DFT results

Within r2SCAN, a (001)-oriented K2Y2Sc10Ge3S12 surface [#12] is found to have an electron work function of 0.73 eV.
Within r2SCAN, a (106)-oriented ZrGeSi surface [#141] is found to have an electron work function of 4.35 eV.
Within r2SCAN+rVV10, the (001) surface of Pd6B [C2/c] is found to have an electron work function of 5.10 eV.
Within r2SCAN, the (10-11) surface of CoNi [R-3m] is found to have an electron work function of 4.68 eV.
The (201) surface of La3BC2O [Cmcm] was studied in r2SCAN, where its electron work function equals 1.99 eV.
The (110) surface of Ir3Ge7 [Im-3m] was studied in r2SCAN, where its electron work function equals 4.46 eV.
a (001)-oriented Ag5Bi4Se4S5 surface [#139] was studied in r2SCAN+rVV10, where its electron work function equals 4.69 eV.
Within r2SCAN, the (102) surface of Ti3VC3N [Pmmm] is found to have an electron work function of 3.70 eV.
Within r2SCAN, a (10-12)-oriented YGa2Al surface [#164] is found to have an electron work function of 3.84 eV.
a (041)-oriented HfCd surface [#63] was studied in PBEsol, where its electron work function equals 3.79 eV.
The (11-22) surface of CaY3CuAu3GaSi3 [P63/mmc] was studied in r2SCAN, where its electron work function equals 3.86 eV.
a (01-18)-oriented Zr2TaWC4 surface [#166] was studied in r2SCAN, where its electron work function equals 3.40 eV.
Within r2SCAN, a (110)-oriented YThSi2 surface [#51] is found to have an electron work function of 3.37 eV.
Within r2SCAN, a (111)-oriented TiCoRh2 surface [#123] is found to have an electron work function of 4.76 eV.
a (11-20)-oriented Pd2HfGa surface [#194] was studied in PBEsol, where its electron work function equals 4.56 eV.
Within r2SCAN, the (310) surface of CuNi2O4 [Fd-3m] is found to have an electron work function of 5.73 eV.